| Formula | Symmetry | Functional | DOS within ~0.2 eV of EF [states/eV per atom] |
|---|---|---|---|
| magnesium hafnium phosphide (MgHf3P4) | Pm-3m, no. 221 | WC | 0.274 |
| tantalum vanadium tungsten silicide (TaVWSi6) | Fmm2, no. 42 | v2-sregTM | 0.298 |